| crystal | symmetry | system | method | remark | volume [Å³/atom] |
|---|---|---|---|---|---|
| I2 O4 Pb3 Se1 | Amm2 | - | r2SCAN+rVV10 | - | 21.6 |
| Mo2 N4 Ta1 W1 | P-3m1 | 3 GPa | DFT-LDA | - | 9.8 |
| Ag3 Au1 | P-6m2 | - | HSE06 hybrid DFT | - | 17.7 |
| Br6 Ca1 Cs2 Sr1 | Fm-3m | - | GGA-PBEsol | - | 38.5 |
| Ni4Cu3 | R3 | - | r2SCAN meta-GGA | - | 10.9 |
| Lu2PbBr2 | R-3m | - | r2SCAN+D3(BJ) | - | 29.9 |
| Ga1 In1 Se2 | C2/c | - | HSE06 hybrid DFT | - | 27.8 |
| Hf2TaSe4Te2 | P3m1 | - | rVV10 | - | 26.5 |
| Ga1 Ni1 Rh1 Sc1 | F-43m | - | HSE06 hybrid DFT | - | 14.3 |
| Cs1 Li1 Na1 S4 Ta1 | I-4 | 1 GPa | HSE06 hybrid DFT | - | 27.0 |
| Cu6 Se8 Sn1 W1 | F-43m | - | HSE06 hybrid DFT | - | 23.0 |
| Cr1 Ni4 | I4/m | - | MEAM (force field) | - | 11.1 |
| CsK3Cl4 | Cmmm | - | r2SCAN meta-GGA | - | 34.2 |
| TiSiC2 | P-4m2 | at 6 GPa | GGA-PBEsol | - | 11.3 |
| Al1 Zn2 | C2/m | - | GGA-PBEsol | - | 15.0 |
| Nb1 Pd2 Ta1 | P4mm | - | vdW-DF3-opt1 | - | 16.3 |
| Cd1 S1 Te4 Zn4 | Imm2 | - | r2SCAN meta-GGA | - | 27.8 |
| Au2 Ta3 | I4/mmm | - | HSE06 hybrid DFT | - | 17.5 |
| Cd5 Mg1 S2 Te4 | P3m1 | - | optB88-vdW | doubtful: the cell isn't fully relaxed | 32.6 |
| Cu2ZnI2Cl2 | Cmm2 | - | HSE06 hybrid DFT | - | 27.5 |
| Cd1 Na1 Rb1 Te2 | I-4m2 | - | r2SCAN meta-GGA | - | 35.1 |
| Mg5 Pd3 Sc1 Zn3 | Imm2 | - | r2SCAN meta-GGA | - | 16.7 |
| Ge1 Hf1 O8 Si2 | Cmm2 | 1.5 GPa | optB88-vdW | - | 9.5 |
| C1 N1 Ta1 Ti1 | P31m | - | LAK | - | 11.7 |